Simulation summary

monoclinic Sb2AsS2 [C2/m, monoclinic], Ru-on-Sb substitution (3-fold site), substituted fraction x = 1/12 by r2SCAN+rVV10 → computed widest gap near the Fermi level 0.395 eV, computed gap between filled and empty levels 0.000 eV
Ti3Pd5 [P4/mmm], W substituting for Pd (next to 5 Pd and 5 Ti), 1 in 20 by HSE06 → density of states within about 0.4 eV of the Fermi level 0.576 states/eV per atom